{"compound": "reaction AlI* + H* → Al* + HI* on Al/Cu-terminated θ-CuAl2(101)", "method": "optB88-vdW//rev-vdW-DF2", "remark": "the same calculation in rev-vdW-DF2 missed its lab check; only an estimate, as no saddle converged", "activation energy relative to the separately adsorbed reactants [eV]": 1.83}
{"compound": "adsorbed MoCl5 reacting with adsorbed H to give adsorbed MoCl4 plus adsorbed HCl on the Si-terminated (110) surface of Mo3Si precovered with 14.8 H per nm²", "system": "surface cell area 1.35 nm²", "method": "r²SCAN+rVV10//rev-vdW-DF2", "remark": "the same calculation in rev-vdW-DF2 missed its lab check on clean surfaces' barriers; the layer rearranges into a higher form than its reference, and a lower one may exist; only an estimate, as no saddle converged", "activation energy relative to the separately adsorbed reactants [eV]": 1.48}
{"compound": "the reaction Ir(acac)(CO)2* + O* → Ir(CO)2* + CH3C(O)2CHC(CH3)O* on Ir(111) precovered with 7.4 O per nm²", "system": "1.61 nm² cell, acac: acetylacetonate", "method": "optB88-vdW//rev-vdW-DF2", "remark": "the same calculation in rev-vdW-DF2 missed its lab check on clean surfaces' barriers; the barrier may be far too high, as the path may not begin at the reactant's lowest pose; the barrier may be too low, as DFT didn't follow the whole path; DFT didn't follow the whole path", "activation energy relative to the separately adsorbed reactants [eV]": 2.72}
{"compound": "the reaction MoBr4* + Si* → MoBr3* + SiBr* on Mo(110) precovered with 10.7 Si per nm²", "system": "1.12 nm² cell", "method": "r²SCAN+rVV10//rev-vdW-DF2", "remark": "the same calculation in rev-vdW-DF2 missed its lab check on clean surfaces' barriers; an adsorbed state may be short-lived", "activation energy relative to the separately adsorbed reactants [eV]": 0.33}
{"compound": "reaction Ru(cymene)(chd)* + O* → Ru(cymene)* + cyclo[CH(O)CH2CH2CHCHCH]* on Ru(0001) precovered with 7.5 O per nm²", "system": "1.59 nm² cell, chd: 1,3-cyclohexadiene, cymene: p-cymene", "method": "r²SCAN+rVV10//rev-vdW-DF2", "remark": "the same calculation in rev-vdW-DF2 missed its lab check on clean surfaces' barriers; includes a transfer of charge that depends on the cell, and is probably overstated; the path may rise further; only an estimate, as no saddle converged", "activation energy relative to the separately adsorbed reactants [eV]": 1.45}
{"compound": "Al(CH3)2* + RhCl(CO)2* → Al(CH3)2Cl* + Rh(CO)2* on Rh(211)", "method": "r²SCAN+rVV10//rev-vdW-DF2", "remark": "the same calculation in rev-vdW-DF2 missed its lab check; the slab's lower magnetic state isn't used; further bonds break past the saddle", "activation energy relative to the separately adsorbed reactants [eV]": 0.23}
{"compound": "the reaction NH3* + I* → NH2* + HI* on Si/Ti-terminated Ti5Si3(0001)", "method": "r²SCAN+rVV10//rev-vdW-DF2", "remark": "the same calculation in rev-vdW-DF2 missed its lab check; run without spin, with rev-vdW-DF2's change with spin added; the program warned about an electronic state; the saddle has no imaginary mode on a rigid slab; the barrier may be too low, as DFT didn't follow the whole path; a much lower path may exist", "activation energy relative to the separately adsorbed reactants [eV]": 2.64}
{"compound": "reaction W(C2H5)Cl4* + H* → WCl4* + C2H6* on the W(110) surface", "method": "rev-vdW-DF2", "remark": "this method missed its lab check; only an estimate, as no saddle converged", "activation energy relative to the separately adsorbed reactants [eV]": 1.43}
{"compound": "reaction Zr(CH3CH(CH2)CH3)I3* + H* → ZrI3* + CH3CH(CH3)CH3* on Al-terminated D023-ZrAl3(110)", "method": "optB88-vdW//rev-vdW-DF2", "remark": "the same calculation in rev-vdW-DF2 missed its lab check", "activation energy relative to the separately adsorbed reactants [eV]": 0.70}
{"compound": "step NH3* + O* → NH2* + OH* on the η2-CuAl(001) surface terminated by Al/Cu (setting b < c < a)", "method": "optB88-vdW//rev-vdW-DF2", "remark": "the same calculation in rev-vdW-DF2 missed its lab check; a lower minimum lies just before the saddle; the top lies below the separated reactants or products", "activation energy relative to the separately adsorbed reactants [eV]": -0.04}
{"compound": "reaction MoO2Cl2* + SiI3* → MoO2Cl* + SiClI3* on Si-terminated hexagonal MoSi2(10-11)", "method": "r²SCAN+rVV10//rev-vdW-DF2", "remark": "the same calculation in rev-vdW-DF2 missed its lab check; the surface itself rearranges; an adsorbate has partly split; a lower path, on which other bonds change too, may exist", "activation energy relative to the separately adsorbed reactants [eV]": 2.60}
{"compound": "reaction HI* + O* → OH* + I* on Si-terminated HfSi(210) (axes b < c < a)", "method": "rev-vdW-DF2", "remark": "this method missed its lab check", "activation energy relative to the separately adsorbed reactants [eV]": 0.30}
{"compound": "MoNF5* + H* → MoNF4* + HF* on the Mo/N-terminated β-Mo2N(001) surface", "method": "rev-vdW-DF2", "remark": "this method missed its lab check; the program warned about an electronic state; the path's real top is probably higher; only an estimate, as no saddle converged", "activation energy relative to the separately adsorbed reactants [eV]": 1.31}
{"compound": "reaction Ni(tmeda)Cl2* + Al(C2H5)3* → Ni(tmeda)Cl* + Al(C2H5)3Cl* on Al-terminated NiAl(100)", "system": "tmeda: tetramethylethylenediamine", "method": "rev-vdW-DF2", "remark": "this method missed its lab check; the barrier may be far too high, as the path may not begin at the reactant's lowest pose", "activation energy relative to the separately adsorbed reactants [eV]": 0.75}